Computed values

Crystal	Space group	Case	Method	Remark	Result
monoclinic HfO<sub>2</sub>	P2<sub>1</sub>/c	calcium incorporated on the hafnium sublattice next to niobium incorporated on the hafnium sublattice, charge 0, spin 1/2, about C1 symmetry, nucleus: Hf with 7 O at 2.04 to 2.25 Å, 3.79 Å from the atom with the most spin	DD-PBE0 on HSE06 geometries	this charge is never the stable one	Voronoi spin population of the atom -0.001 electrons
zinc-blende SiGe	F-43m	Ni on Si's site, an ordered alloy, charge +1, spin 1/2, about C3v symmetry, nucleus: Si with 4 Ge at 2.39 to 2.41 Å, 3.94 Å from the atom with the most spin, mean of 3 alike	HSE06	sensitive to the k-mesh	Voronoi spin population of the atom 0.030 electrons; s-orbital spin population in the atom's PAW sphere 0.002 electrons; site-projected net spin of p character (PAW sphere) 0.011 electrons; N<sub>d</sub>↑ − N<sub>d</sub>↓ in the atom's PAW sphere 0.001 electrons
zinc-blende GaAs	F-43m	tellurium incorporated on the arsenic sublattice next to a gallium vacancy, charge -1, spin 1/2, about Cs symmetry, nucleus: As with 4 Ga at 2.45 to 2.47 Å, 4.05 Å from the atom with the most spin	DD-PBE0 on HSE06 geometries	sensitive to the k-mesh	Voronoi spin population of the atom 0.036 electrons
rutile SnO<sub>2</sub>	P4<sub>2</sub>/mnm	nitrogen incorporated on the oxygen sublattice next to nitrogen incorporated on the oxygen sublattice, charge +1, spin 1/2, about C1 symmetry, nucleus: Sn with 5 O at 2.03 to 2.08 Å and 1 N at 2.13 Å, 2.13 Å from the atom with the most spin	PBEsol on HSE06 geometries	this charge is never the stable one	Voronoi spin population of the atom -0.003 electrons
cubic Y2O3	Ia-3	N on O's site next to a vacancy of O, charge 0, spin 1/2, about C1 symmetry, nucleus: Y with 4 O at 2.19 to 2.38 Å and 1 N at 2.20 Å, 3.71 Å from the atom with the most spin	r2SCAN on HSE06 geometries	-	Voronoi spin population of the atom 0.113 electrons
β-Si<sub>3</sub>N<sub>4</sub>	-	antisite silicon on the nitrogen sublattice next to antisite silicon on the nitrogen sublattice, charge -1, spin 1/2, on the N site with 3 Si at a mean 1.73 Å and the N site with 3 Si at a mean 1.73 Å, about C1 symmetry, nucleus: Si with 3 N at 1.73 Å and 1 Si at 2.19 Å, 3.81 Å from the atom with the most spin	HSE06	this charge is never the stable one	Voronoi spin population of the atom 0.013 electrons; s-orbital spin population in the atom's PAW sphere 0.004 electrons; site-projected net spin of p character (PAW sphere) 0.004 electrons; N<sub>d</sub>↑ − N<sub>d</sub>↓ in the atom's PAW sphere 0.001 electrons
hafnon (HfSiO<sub>4</sub>)	-	aluminum incorporated on the silicon sublattice next to titanium incorporated on the hafnium sublattice, charge +2, spin 3/2, about C1 symmetry, nucleus: Ti with 7 O at 1.93 to 2.30 Å, part of the defect, 4.64 Å from the atom with the most spin	DD-PBE0 on HSE06 geometries	-	Voronoi spin population of the atom -0.036 electrons
α-quartz SiO2	P3221	As on Si's site next to Ga on Si's site, charge +1, spin 1/2, about C1 symmetry, nucleus: Si with 4 O at 1.59 to 1.70 Å, 1.7 Å from the atom with the most spin	r2SCAN on HSE06 geometries	HSE06, which gave the structure, may spread the hole too far	Voronoi spin population of the atom -0.015 electrons
4H-SiC	-	phosphorus incorporated on the silicon sublattice next to vanadium incorporated on the silicon sublattice, 4H polytype, charge 0, spin 1, on the quasi-cubic site of Si and the quasi-cubic site of Si, about C1 symmetry, nucleus: V with 4 C at 2.01 to 2.06 Å, part of the defect and with the most spin	DD-PBE0 on HSE06 geometries	-	Voronoi spin population of the atom 1.828 electrons
sapphire (Al<sub>2</sub>O<sub>3</sub>)	-	hafnium incorporated on the aluminum sublattice next to an aluminum vacancy, charge -3, spin 1/2, about C1 symmetry, nucleus: Al with 6 O at 1.86 to 1.95 Å, part of the defect, 3.58 Å from the atom with the most spin	HSE06	-	Voronoi spin population of the atom 0.001 electrons; s-orbital spin population in the atom's PAW sphere 0.001 electrons
diamond cubic Si	-	substitutional tin next to nickel at an interstitial site, charge +1, spin 1/2, about Cs symmetry, nucleus: Ni with 5 Si at 2.26 to 2.38 Å and 1 Sn at 2.52 Å, part of the defect and with the most spin	HSE06	sensitive to the k-mesh	Voronoi spin population of the atom 0.444 electrons; s-orbital spin population in the atom's PAW sphere 0.001 electrons; site-projected net spin of p character (PAW sphere) -0.003 electrons; N<sub>d</sub>↑ − N<sub>d</sub>↓ in the atom's PAW sphere 0.473 electrons
cubic GaP	-	tin incorporated on the phosphorus sublattice, charge 0, spin 1/2, about C1 symmetry, nucleus: Ga with 3 P at 2.35 to 2.36 Å and 1 Sn at 2.52 Å, 2.52 Å from the atom with the most spin	PBEsol on HSE06 geometries	-	Voronoi spin population of the atom 0.005 electrons
monoclinic ZrO2	P21/c	C on O's site next to N on O's site, charge 0, spin 1/2, on the O site with 4 Zr at a mean 2.21 Å and the O site with 3 Zr at a mean 2.09 Å, about C1 symmetry, nucleus: Zr with 6 O at 2.07 to 2.31 Å and 1 C at 2.41 Å, 3.69 Å from the atom with the most spin	PBEsol on HSE06 geometries	this charge is never the stable one	Voronoi spin population of the atom 0.074 electrons
A-La<sub>2</sub>O<sub>3</sub>	-	fluorine incorporated on the oxygen sublattice next to hafnium incorporated on the lanthanum sublattice, charge -1, spin 1/2, on the O site with 6 La at a mean 2.73 Å, about C1 symmetry, nucleus: La with 7 O at 2.39 to 2.99 Å, 3.75 Å from the atom with the most spin	r2SCAN on HSE06 geometries	the cell is far too small for this state	Voronoi spin population of the atom 0.114 electrons
wurtzite AlN	-	cobalt incorporated on the aluminum sublattice, charge +1, spin 5/2, about C3v symmetry, nucleus: Co with 4 N at 1.90 Å, part of the defect and with the most spin	HSE06	-	Voronoi spin population of the atom 3.170 electrons; s-orbital spin population in the atom's PAW sphere -0.008 electrons; site-projected net spin of p character (PAW sphere) 0.139 electrons; N<sub>d</sub>↑ − N<sub>d</sub>↓ in the atom's PAW sphere 3.017 electrons
diamond-cubic Ge	Fd-3m	substitutional silver, at the measured lattice, charge -2, spin 1/2, about Cs symmetry, nucleus: Ge with 4 Ge at 2.44 to 2.45 Å, 3.99 Å from the atom with the most spin, mean of 3 alike	DD-PBE0 on HSE06 geometries	probably depends on the cell's size; sensitive to the k-mesh	Voronoi spin population of the atom 0.020 electrons